Simulation summary

| formula | case | functional | remark | result |
|---|---|---|---|---|
| clean Si(001)-(2×1) apart from the reaction site | reaction BH* → B* + H* (decomposition of an adsorbed fragment; the group's H moves to a surface Si atom that is two bonds from its site) bridging the two atoms of one dimer (Si and Si), slab model with a 2.36 nm² lateral cell | transition-state theory on rev-vdW-DF2//r²SCAN+rVV10 | r2SCAN+rVV10 missed its lab check on barriers | log10 of the rate constant of crossing the barrier in s⁻¹ (400 °C) 1.3; log10 of the rate constant of crossing the barrier in s⁻¹ (600 °C) 4.0; log10 of the rate constant of crossing the barrier in s⁻¹ (800 °C) 5.7; log10 of the rate constant of crossing the barrier in s⁻¹ (1000 °C) 6.9 |
| AlAs(110) surface without adsorbates | reaction Si (adatom) + Al (top layer) → Si (top layer) + Al (adatom) (an adatom's exchange into the top layer), slab model with a 1.36 nm² lateral cell | transition-state theory on RPBE//r²SCAN+rVV10 | not checked against measurements; a structure isn't fully relaxed | log10 of the rate constant of crossing the barrier in s⁻¹ (400 °C) 4.9; log10 of the rate constant of crossing the barrier in s⁻¹ (550 °C) 6.4; log10 of the rate constant of crossing the barrier in s⁻¹ (700 °C) 7.4 |
| hydroxylated alpha-Al$_{2}$O$_{3}$ (0001) surface with 15.3 bridging OH groups per square nanometre | reaction O-H* + O-Co(C5H5)* → (O)2Co* + CpH (later ligand exchange; following O-H* + CoCp2 → O-Co(C5H5)* + CpH; the grafted Co is bonded to one O and two OH of the surface), slab model with a 1.37 nm² lateral cell | transition-state theory on RPBE//r²SCAN+rVV10 | r2SCAN+rVV10 missed its lab check on barriers; a spin crossing wasn't calculated; the products lie above the transition state; the reference surface isn't in its lowest form; the surface rearranged as it relaxed | log10 of the rate constant of crossing the barrier in s⁻¹ (from the start of the path, 100 °C) -5.9; log10 of the rate constant of crossing the barrier in s⁻¹ (from the start of the path, 200 °C) -2.1; log10 of the rate constant of crossing the barrier in s⁻¹ (from the start of the path, 300 °C) 0.4; log10 of the rate constant of crossing the barrier in s⁻¹ (from the start of the path, 400 °C) 2.2 |
| Si(110) (rest of the surface covered with H) | reaction F* + H* → HF(g) (recombinative desorption) at two bonded surface atoms (Si-F and Ge-H), simulation box cross-sectional area: 1.25 nm2 | transition-state theory on HSE06-D3(BJ)//r²SCAN+rVV10 with a ωB97M-V cluster correction | r2SCAN+rVV10 missed its lab check on barriers; the products lie above the transition state | log10 of the rate constant of crossing the barrier in s⁻¹ (400 °C) -8.1; log10 of the rate constant of crossing the barrier in s⁻¹ (600 °C) -3.2; log10 of the rate constant of crossing the barrier in s⁻¹ (800 °C) -0.1; log10 of the rate constant of crossing the barrier in s⁻¹ (1000 °C) 2.1 |
| otherwise H-terminated 4H-SiC(000$\bar{1}$) with bilayer steps | reaction PH3(g) → PH2* + H* (dissociative adsorption) at two neighbouring atoms of a step's edge (bare Si and bare Si), slab model with a 2.62 nm² lateral cell | transition-state theory on r²SCAN+rVV10 | this method missed its lab check on barriers; a barrierless path may exist; a spin crossing wasn't calculated | log10 of the rate constant of crossing the barrier in s⁻¹ (from the adsorbed state, 1100 °C) 12.4; log10 of the rate constant of crossing the barrier in s⁻¹ (from the adsorbed state, 1350 °C) 12.5; log10 of the rate constant of crossing the barrier in s⁻¹ (from the adsorbed state, 1600 °C) 12.6 |
| α-cristobalite SiO2(101) with 4.9 single silanols per nm² | reaction O-H* + Ni(acac)2 → O-Ni(acac)* + Hacac (first ligand exchange), 1.63 nm² cell | transition-state theory on rev-vdW-DF2//r²SCAN+rVV10 | r2SCAN+rVV10 missed its lab check on barriers; a spin crossing wasn't calculated; its electronic state is in doubt; the products lie above the transition state | log10 of the rate constant of crossing the barrier in s⁻¹ (from the adsorbed state, 100 °C) -2.4; log10 of the rate constant of crossing the barrier in s⁻¹ (from the adsorbed state, 200 °C) 0.8; log10 of the rate constant of crossing the barrier in s⁻¹ (from the adsorbed state, 300 °C) 2.9; log10 of the rate constant of crossing the barrier in s⁻¹ (from the adsorbed state, 400 °C) 4.4 |
| OH-covered a-InGaZnO$_{4}$ with 6.9 OH nm⁻² | reaction O-GaEt2* + H2O → O-GaEt(OH)* + C2H6 (co-reactant's ligand exchange; following O-H* + GaEt3 → O-GaEt2* + C2H6; the grafted Ga is bonded to two O of the surface), slab model with a 1.16 nm² lateral cell | transition-state theory on r²SCAN+rVV10 | this method missed its lab check on barriers; a lower path may exist; one patch of a glass that a learned potential made; other bonds change too | log10 of the rate constant of crossing the barrier in s⁻¹ (from the adsorbed state, 100 °C) -3.2; log10 of the rate constant of crossing the barrier in s⁻¹ (from the adsorbed state, 200 °C) 0.2; log10 of the rate constant of crossing the barrier in s⁻¹ (from the adsorbed state, 300 °C) 2.3; log10 of the rate constant of crossing the barrier in s⁻¹ (from the adsorbed state, 400 °C) 3.9 |
| otherwise H-capped GaN(0001) (in-plane strain ε = +3.0%) | reaction CH3* + H* → CH4(g) (recombinative desorption) at two neighbouring top atoms (Ga-CH3 and Ga-H), 0.75 ML H coverage, 1.11 nm² surface cell | transition-state theory on RPBE//r²SCAN+rVV10 | r2SCAN+rVV10 missed its lab check on barriers | log10 of the rate constant of crossing the barrier in s⁻¹ (700 °C) 0.9; log10 of the rate constant of crossing the barrier in s⁻¹ (900 °C) 3.0; log10 of the rate constant of crossing the barrier in s⁻¹ (1100 °C) 4.4 |
| otherwise clean GaAs(001)-β2(2×4) surface | reaction AsH2* → AsH* + H* (decomposition of an adsorbed fragment; the group's H moves to a surface As atom that is three or more bonds from its site, and its As atom bonds to a surface Ga atom that is two bonds from its site) at a threefold atom at the trench's edge and the dimer atom that it bears (Ga-AsH2 and As-H), slab model with a 2.55 nm² lateral cell | transition-state theory on HSE06-D3(BJ)//r²SCAN+rVV10 | r2SCAN+rVV10 missed its lab check on barriers | log10 of the rate constant of crossing the barrier in s⁻¹ (400 °C) 2.7; log10 of the rate constant of crossing the barrier in s⁻¹ (550 °C) 4.5; log10 of the rate constant of crossing the barrier in s⁻¹ (700 °C) 5.8 |
| bare Ir(111) | reaction MoF6 → MoF5* + F* (dissociative adsorption), 1.02 nm² cell | transition-state theory on rev-vdW-DF2//r²SCAN+rVV10 | r2SCAN+rVV10 missed its lab check on barriers; a lower path may exist; other bonds change too | log10 of the rate constant of crossing the barrier in s⁻¹ (from the adsorbed state, 300 °C) 8.0; log10 of the rate constant of crossing the barrier in s⁻¹ (from the adsorbed state, 400 °C) 8.6 |
| Ru(0001) with 1.0 F/nm² on the terrace | etch step *RuOF + *F → RuOF2(g) (the Ru is an adatom, and takes F from the terrace), periodic surface cell, 1.01 nm² in area | transition-state theory on RPBE//r²SCAN+rVV10 | not checked against measurements; its electronic state is in doubt; the products lie above the transition state | log10 of the rate constant of crossing the barrier in s⁻¹ (25 °C) 4.3; log10 of the rate constant of crossing the barrier in s⁻¹ (250 °C) 7.8; log10 of the rate constant of crossing the barrier in s⁻¹ (600 °C) 9.7 |
| hydroxylated m-HfO$_{2}$($\bar{1}$11), OH_t = 2.3 nm⁻² and OH_br = 2.3 nm⁻² (t = terminal, br = bridging) | reaction O-H* + MoF6 → O-MoF5* + HF (first ligand exchange), slab model with a 1.31 nm² lateral cell | transition-state theory on RPBE//r²SCAN+rVV10 | r2SCAN+rVV10 missed its lab check on barriers; other bonds change too | log10 of the rate constant of crossing the barrier in s⁻¹ (from the adsorbed state, 100 °C) 10.9; log10 of the rate constant of crossing the barrier in s⁻¹ (from the adsorbed state, 200 °C) 11.5 |
| five-coordinate site of GaF$_{3}$(01$\bar{1}$2) | ligand transfer F* + AlCl(CH3)2 → CH3* + AlFCl(CH3), which hands CH3 to a top Ga atom (originally bonded to 5 F), periodic surface cell, 2.01 nm² in area | transition-state theory on ωB97M-V//r²SCAN+rVV10 | r2SCAN+rVV10 missed its lab check on barriers; the products lie above the transition state | log10 of the rate constant of crossing the barrier in s⁻¹ (from the adsorbed state, 150 °C) 6.9; log10 of the rate constant of crossing the barrier in s⁻¹ (from the adsorbed state, 250 °C) 7.8; log10 of the rate constant of crossing the barrier in s⁻¹ (from the adsorbed state, 350 °C) 8.3 |
| a-Si$_{3}$N$_{4}$ slab carrying 4.3 F and 4.3 NH per nm² of surface | etch step (*N)SiF3 + HF(g) + NH3(g) → *NH + NH3(g) + SiF4(g) (HF breaking the last Si-N back bond, with NH3 as the proton's relay; once the site has reacted with 2 HF), Si site with initial Si-F bond lengths of 1.57, 1.58 and 1.58 Å and Si-N of 1.67 Å, cleavage of the 1.67 Å bond, 1.16 nm² surface cell | transition-state theory on r²SCAN+rVV10 | this method missed its lab check on barriers; its edge-sharing tetrahedra may be unusually reactive; one patch of a glass that a learned potential made; one site of one small amorphous model; the products lie above the transition state; the surface is metastable, as it has a lower form | log10 of the rate constant of crossing the barrier in s⁻¹ (from the adsorbed state, 25 °C) 1.8; log10 of the rate constant of crossing the barrier in s⁻¹ (from the adsorbed state, 250 °C) 5.7; log10 of the rate constant of crossing the barrier in s⁻¹ (from the adsorbed state, 600 °C) 7.8 |
| clean Ge(001)-(2×1) apart from the reaction site | reaction SiH2* → SiH* + H* (decomposition of an adsorbed fragment; the group's H moves to a surface Ge atom that is two bonds from its site) bridging the two atoms of one dimer (Ge and Ge), slab model with a 2.56 nm² lateral cell | transition-state theory on HSE06-D3(BJ)//r²SCAN+rVV10 | r2SCAN+rVV10 missed its lab check on barriers | log10 of the rate constant of crossing the barrier in s⁻¹ (300 °C) 0.6; log10 of the rate constant of crossing the barrier in s⁻¹ (400 °C) 2.4; log10 of the rate constant of crossing the barrier in s⁻¹ (500 °C) 3.8 |
| NiAl(110) surface carrying 4.3 Cl atoms per nm² on its terrace | etch step *AlCl + *Cl → AlCl2(g) (the Al is an adatom, and takes Cl from the terrace), periodic surface cell, 0.92 nm² in area | transition-state theory on r²SCAN+rVV10 | not checked against measurements; a higher saddle may lie on the way; the products lie above the transition state | log10 of the rate constant of crossing the barrier in s⁻¹ (25 °C) 10.3; log10 of the rate constant of crossing the barrier in s⁻¹ (250 °C) 11.2; log10 of the rate constant of crossing the barrier in s⁻¹ (600 °C) 11.8 |
| clean InP(001)-2×4 with mixed dimers | reaction GaCl3(g) → GaCl2* + Cl* (dissociative adsorption; GaCl2 goes to the P atom and Cl to the In atom) at the two atoms of one dimer (bare In and bare P), 2.77 nm² cell | transition-state theory on ωB97M-V//r²SCAN+rVV10 | r2SCAN+rVV10 missed its lab check on barriers; the saddle may be that of another motion | log10 of the rate constant of crossing the barrier in s⁻¹ (from the adsorbed state, 400 °C) 10.1; log10 of the rate constant of crossing the barrier in s⁻¹ (from the adsorbed state, 550 °C) 10.7; log10 of the rate constant of crossing the barrier in s⁻¹ (from the adsorbed state, 700 °C) 11.0 |
| clean Si(001)-2×1 with a single As atom at the nearest non-bonded equivalent surface site | reaction SiH4(g) → SiH3* + H* (dissociative adsorption) at the two atoms of one dimer (bare Si and bare Si), slab model with a 2.36 nm² lateral cell | transition-state theory on r²SCAN+rVV10 | this method missed its lab check on barriers | log10 of the rate constant of crossing the barrier in s⁻¹ (from the adsorbed state, 800 °C) 10.7; log10 of the rate constant of crossing the barrier in s⁻¹ (from the adsorbed state, 1000 °C) 11.0 |
| clean germanium (001) surface with a 2×1 reconstruction | reaction PH3(g) → PH2* + H* (dissociative adsorption; PH2 goes to the Ga atom and H to the Ge atom) at the two atoms of one dimer (bare Ge and bare Ga), slab model with a 2.56 nm² lateral cell | transition-state theory on RPBE//r²SCAN+rVV10 | r2SCAN+rVV10 missed its lab check on barriers; the adsorbed state is at another site | log10 of the rate constant of crossing the barrier in s⁻¹ (from the adsorbed state, 300 °C) 3.7; log10 of the rate constant of crossing the barrier in s⁻¹ (from the adsorbed state, 400 °C) 5.0; log10 of the rate constant of crossing the barrier in s⁻¹ (from the adsorbed state, 500 °C) 6.0 |
| Au(111) with 0.9 F/nm² on the terrace | etch step *AuF2 + *F → AuF3(g) (the Au is an adatom, and takes F from the terrace), periodic surface cell, 1.16 nm² in area | transition-state theory on RPBE//r²SCAN+rVV10 | not checked against measurements; the products lie above the transition state | log10 of the rate constant of crossing the barrier in s⁻¹ (25 °C) 1.4; log10 of the rate constant of crossing the barrier in s⁻¹ (250 °C) 6.1; log10 of the rate constant of crossing the barrier in s⁻¹ (600 °C) 8.6 |
| clean Si(001)-2×1, with one Ga atom in the nearest like top site that isn't bonded to the site | reaction SiH3CH3(g) → SiH2CH3* + H* (dissociative adsorption) at the two atoms of one dimer (bare Si and bare Si), 2.36 nm² cell | transition-state theory on r²SCAN+rVV10 | this method missed its lab check on barriers | log10 of the rate constant of crossing the barrier in s⁻¹ (from the adsorbed state, 800 °C) 10.9; log10 of the rate constant of crossing the barrier in s⁻¹ (from the adsorbed state, 1000 °C) 11.0 |